First-principles data

Task: estimate the r²SCAN+U result for SrCaV2O6 (space group Pmc2_1).
Answer: occupation n_3d per V atom 3.0, normalized first moment of the occupied V 3d projected density of states about the VBM -3.76 eV, occupation n_2p per O atom 5.1 and normalized first moment of the occupied O 2p projected density of states about the VBM -3.66 eV

Q: What does r²SCAN+rVV10 give for Cs4CdSb2Cl12 (space group R-3m)?
A: The occupation n_5p per Cs atom is 6.0, the normalized first moment of the occupied Cs 5p projected density of states about the VBM is -7.19 eV, the occupation n_4d per Cd atom is 10, the normalized first moment of the occupied Cd 4d projected density of states about the VBM is -7.58 eV, the occupation n_5s per Sb atom is 1.9 and the normalized first moment of the occupied Sb 5s projected density of states about the VBM is -7.30 eV.

Q: What does DFT (r2SCAN) give for barium zinc fluoride (BaZnF4) (space group Pnma)?
A: The occupation n_5p per Ba atom is 6.0, the normalized first moment of the occupied Ba 5p projected density of states about the VBM is -9.52 eV, the occupation n_3d per Zn atom is 10, the normalized first moment of the occupied Zn 3d projected density of states about the VBM is -3.09 eV, the occupation n_2p per F atom is 5.8 and the normalized first moment of the occupied F 2p projected density of states about the VBM is -2.42 eV.

Task: estimate the DFT (r2SCAN) result for CsK3Na8 (space group P3m1).
Answer: occupation n_5p per Cs atom 6.0, normalized first moment of the occupied Cs 5p projected density of states about E_F -10.75 eV, occupation n_3p per K atom 6.0 and normalized first moment of the occupied K 3p projected density of states about E_F -16.08 eV

Q: What does DFT (r2SCAN) give for Rh6IrGa (space group P4/mmm)?
A: The occupation n_4p per Ga atom is 2.2 and the normalized first moment of the occupied Ga 4p projected density of states about E_F is -4.06 eV.

Q: What does DFT (r2SCAN) give for Ag2UO2F4 (space group C2/m)?
A: The occupation n_2p per O atom is 4.3, the normalized first moment of the occupied O 2p projected density of states about the VBM is -3.12 eV, the occupation n_2p per F atom is 5.5 and the normalized first moment of the occupied F 2p projected density of states about the VBM is -3.56 eV.

Q: What does DFT (r2SCAN) give for LaYMg2Au4 (space group R-3m)?
A: The occupation n_5d per La atom is 2.5, the normalized first moment of the occupied La 5d projected density of states about E_F is -2.38 eV, the occupation n_4f per La atom is 0.2, the normalized first moment of the occupied La 4f projected density of states about E_F is -2.35 eV, the occupation n_4d per Y atom is 2.4 and the normalized first moment of the occupied Y 4d projected density of states about E_F is -2.76 eV.

Q: What does DFT (r2SCAN) give for FrClF3 (space group I4/mmm)?
A: The occupation n_3p per Cl atom is 4.0, the normalized first moment of the occupied Cl 3p projected density of states about the VBM is -3.10 eV, the occupation n_2p per F atom is 5.4 and the normalized first moment of the occupied F 2p projected density of states about the VBM is -3.21 eV.